With PBEsol, we obtain for CsBaHgSb (F-43m) a B<sub>0</sub> of 23 GPa.
Calculations on Tl2NaInF6 (I4/m) with r²SCAN yield a B<sub>0</sub> of 48 GPa.
Calculations on cubic LiMgPtBi (F-43m) with HSE06 yield a B<sub>0</sub> of 83 GPa.
Calculations on HfZrIn (P4/nmm) with MACE-MPA-0 (machine-learned potential) yield a B<sub>0</sub> of 96 GPa.